Compound & Symmetry & Case & Functional & Result \\
\hline
Sc6MnRh5 & Immm & - & r2SCAN+SOC & MAE density 0.045 MJ/m³; magneto-crystalline anisotropy energy E_MCA 0.057 meV per magnetic atom; magnetic anisotropy field HK 0.48 T; magnetic hardness parameter √(K/(μ₀M_s²)) 1.01; upper limit of the energy product 11 kJ/m³; total spin magnetisation (μ₀M_spin) 0.23 T \\
EuBi(PO₄)₂ & I4̄m2 & - & r2SCAN shifted to the HSE06 gap & static index of refraction (electronic only) 1.84; high-frequency dielectric constant 3.37; n at 589 nm 1.89; long-wavelength refractive-index anisotropy 0.106; refractive-index anisotropy at 589 nm 0.124; Abbe number 13 \\
Sr-Y-Al compound SrYAl₆ & Pmm2 & - & r2SCAN meta-GGA & Sr 4d PDOS at EF (states/eV/Sr atom) 0.39; Y 4d PDOS at EF (states/eV/Y atom) 0.80; Al 3p PDOS at EF (states/eV/Al atom) 0.28 \\
LaCuF6 & R-3 & - & r2SCAN meta-GGA & magnitude of the Cu quadrupole coupling constant 0.322 MHz; highest NQR transition frequency for Cu 0.161 MHz; EFG Vzz (F) 12.5 ×10²¹ V/m²; asymmetry parameter η of the F EFG tensor 0.13 \\
C₁₀H₁₅As₅Cu₂FeI₂ & P1̄ & Fe-57 Moessbauer spectrometry & r2SCAN+rVV10 & Fe IS vs. α-Fe 0.44 mm/s; electric quadrupole splitting at the iron nucleus 0.68 mm/s; EFG Vzz (Fe) 4.08 ×10²¹ V/m²; asymmetry parameter η of the Fe EFG tensor 0.04 \\
Ca₃MnP₃ (calcium manganese phosphide) & Imm2 & - & r2SCAN meta-GGA & local magnetic moment on Mn 3.49 μB \\
Mg8RuAu2 & Immm & - & r2SCAN meta-GGA & ρλ along the worst axis 37.9 ×10⁻¹⁶ Ω m² \\
BiSb7 & Pm & - & r2SCAN+rVV10 & plasma frequency ωp 1.57 eV; RMS Fermi velocity 6.64 ×10⁵ m/s; ρ0 × λ 141 ×10⁻¹⁶ Ω m²; plasma frequency along the direction where it is lowest 1.55 eV; largest intraband plasma frequency 1.59 eV; figure of merit ρλ along the optimal transport axis 130 ×10⁻¹⁶ Ω m² \\